Calculated properties

According to LAK with a full core hole on r2SCAN geometries, an O atom (neighbours Zn at 1.91 Å (which has 4 O), In at 2.09 Å (5 O), In at 2.18 Å (6 O), In at 2.27 Å (6 O)) in amorphous form of InGaZnO4 (defect-free, quenched sample 4, 1 eV broadening, energy scale calibrated to ZnO's measured peak) (remark: not checked against measurements; a learned potential made the glass) has a peak cross-section of the O K-edge absorption (1st of 3 peaks) of 1.29 Mb, a peak cross-section of the O K-edge absorption (2nd of 3 peaks) of 0.75 Mb and a peak cross-section of the O K-edge absorption (3rd of 3 peaks) of 0.68 Mb.